{"compound": "RuLa4SeS2", "space_group": "P2/m", "system": "99Ru Mössbauer spectrum", "method": "r²SCAN+rVV10", "δ(Ru) relative to metallic Ru [mm/s]": 0.53, "Ru quadrupole coupling constant [mm/s]": 1.04, "V_zz(Ru) [×10²¹ V/m²]": 13.4, "η of the EFG at Ru": 0.11}
{"compound": "Sm3Ru2Ge4", "space_group": "C2/m", "system": "99Ru Mössbauer spectrum", "method": "r²SCAN", "δ(Ru) relative to metallic Ru [mm/s]": -0.40, "Ru quadrupole coupling constant [mm/s]": 0.33, "V_zz(Ru) [×10²¹ V/m²]": 4.24, "η of the EFG at Ru": 0.15}
{"compound": "Ga2RuCo", "space_group": "P4/mmm", "system": "99Ru Mössbauer spectrum", "method": "r²SCAN", "δ(Ru) relative to metallic Ru [mm/s]": -0.55, "Ru quadrupole coupling constant [mm/s]": -0.07, "V_zz(Ru) [×10²¹ V/m²]": -0.87, "η of the EFG at Ru": 0.47}
{"compound": "NaGd2RuO6", "space_group": "P21/c", "system": "99Ru Mössbauer spectrum", "method": "r²SCAN", "δ(Ru) relative to metallic Ru [mm/s]": 0.08, "Ru quadrupole coupling constant [mm/s]": 0.17, "V_zz(Ru) [×10²¹ V/m²]": 2.15, "η of the EFG at Ru": 0.57}
{"compound": "Sc2RuAu", "space_group": "P4/mmm", "system": "99Ru Mössbauer spectrum", "method": "r²SCAN", "δ(Ru) relative to metallic Ru [mm/s]": -0.07, "Ru quadrupole coupling constant [mm/s]": 0.55, "V_zz(Ru) [×10²¹ V/m²]": 7.08, "η of the EFG at Ru": 0.00}
{"compound": "ordered CaRuSn0.5Si0.5", "space_group": "P4mm", "system": "99Ru Mössbauer spectrum", "method": "r²SCAN", "δ(Ru) relative to metallic Ru [mm/s]": -0.45, "Ru quadrupole coupling constant [mm/s]": 0.61, "V_zz(Ru) [×10²¹ V/m²]": 7.82, "η of the EFG at Ru": 0.18}
{"compound": "RhRu2ScC", "space_group": "P4/mmm", "system": "99Ru Mössbauer spectrum", "method": "r²SCAN", "δ(Ru) relative to metallic Ru [mm/s]": -0.32, "Ru quadrupole coupling constant [mm/s]": 0.46, "V_zz(Ru) [×10²¹ V/m²]": 5.95, "η of the EFG at Ru": 0.46}
{"compound": "Pd2RuLa6", "space_group": "P21/c", "system": "99Ru Mössbauer spectrum", "method": "r²SCAN", "δ(Ru) relative to metallic Ru [mm/s]": 0.46, "Ru quadrupole coupling constant [mm/s]": 0.14, "V_zz(Ru) [×10²¹ V/m²]": 1.79, "η of the EFG at Ru": 0.98}
{"compound": "BaRu2Al9", "space_group": "P6/mmm", "system": "99Ru Mössbauer spectrum", "method": "r²SCAN", "δ(Ru) relative to metallic Ru [mm/s]": -0.13, "Ru quadrupole coupling constant [mm/s]": 0.15, "V_zz(Ru) [×10²¹ V/m²]": 1.96, "η of the EFG at Ru": 0.00}
{"compound": "ordered Hf0.5Ti0.5Ru", "space_group": "P4/mmm", "system": "99Ru Mössbauer spectrum", "method": "r²SCAN", "δ(Ru) relative to metallic Ru [mm/s]": -0.04, "Ru quadrupole coupling constant [mm/s]": 0.01, "V_zz(Ru) [×10²¹ V/m²]": 0.129, "η of the EFG at Ru": 0.00}
{"compound": "Zn3RuBa", "space_group": "Imma", "system": "99Ru Mössbauer spectrum", "method": "r²SCAN", "δ(Ru) relative to metallic Ru [mm/s]": -0.27, "Ru quadrupole coupling constant [mm/s]": 0.31, "V_zz(Ru) [×10²¹ V/m²]": 4.03, "η of the EFG at Ru": 0.02}
{"compound": "RuLaP2", "space_group": "P21/m", "system": "99Ru Mössbauer spectrum", "method": "r²SCAN", "δ(Ru) relative to metallic Ru [mm/s]": -0.38, "Ru quadrupole coupling constant [mm/s]": 0.34, "V_zz(Ru) [×10²¹ V/m²]": 4.45, "η of the EFG at Ru": 0.07}